Calculated properties

## SrCuO2 [Cmcm]
r²SCAN+U results
shear elastic modulus: 48 GPa
elastic modulus (E): 125 GPa

## Mo₃C₂ [Pmn2₁]
r²SCAN results
shear elastic modulus: 164 GPa
elastic modulus (E): 418 GPa

## TaK₂SbO₆ [P23]
r²SCAN results
shear elastic modulus: 50 GPa
elastic modulus (E): 128 GPa

## AlGaCu₂O₄ [C2/m]
r²SCAN results
shear elastic modulus: 76 GPa
elastic modulus (E): 201 GPa

## RuAs [Pnma]
r²SCAN results
shear elastic modulus: 85 GPa
elastic modulus (E): 222 GPa

## Ra2Ni2Cu [P-3m1]
r²SCAN results
shear elastic modulus: 12 GPa
elastic modulus (E): 31 GPa

## Ir₅Rh₃Sb₈Se₆S₂ [R3]
r²SCAN results
shear elastic modulus: 85 GPa
elastic modulus (E): 211 GPa

## Al₄GaP₅ [R3m]
r²SCAN+rVV10 results
shear elastic modulus: 52 GPa
elastic modulus (E): 132 GPa

## Zn₃Zr₃N [Fd3̄m]
r²SCAN results
shear elastic modulus: 87 GPa
elastic modulus (E): 216 GPa

## Pt₃ZnO₇ [P6₃]
r²SCAN results
shear elastic modulus: 35.9 GPa
elastic modulus (E): 94.1 GPa

## ZnPbP8 [P4/nmm]
r²SCAN results
shear elastic modulus: 27 GPa
elastic modulus (E): 63 GPa

## GaPtPa [F4̄3m]
r²SCAN results
shear elastic modulus: 36 GPa
elastic modulus (E): 100 GPa

## Hg₂SiTe₄ [I4̄2m]
r²SCAN+rVV10 results
shear elastic modulus: 13 GPa
elastic modulus (E): 34 GPa

## Na14Cu7Ti5Sn2O28 [P2/m]
r²SCAN+U results
shear elastic modulus: 64 GPa
elastic modulus (E): 158 GPa

## Lu2CuO4 [I4/mmm]
r²SCAN+U results
shear elastic modulus: 63 GPa
elastic modulus (E): 168 GPa

## CdRbAsTe₃ [Pmn2₁]
r²SCAN results
shear elastic modulus: 7 GPa
elastic modulus (E): 17 GPa